Simulation summary

Compound  Space group  System  Functional  Theoretical band gap [eV]
ordered ThNBr0.5Cl0.5  #11  under biaxial strain of +1.5% in the (001) plane  PBE0  4.48
Ru2IrCuAl2  #123  -  DFT (PBEsol)  0.00
Pb2SnTiO6  #99  -  DFT (PBE)  1.70
LuBiAl2O6  #225  at p = 3 GPa  r2SCAN meta-GGA  3.09
TiVZn6  P4/mmm  -  DFT (PBEsol)  0.00
ordered Sn0.125Si0.375Ge0.5  #156  applied [0001]–[1-100] shear of +4.5%  GFN1-xTB (tight binding)  0.00
Sn5C3  P-43m  -  DFT (PBE)  0.00
Hf2TiGeO8  #10  same cell size and shape as Hf2SnGeO8  HSE06 hybrid DFT  3.59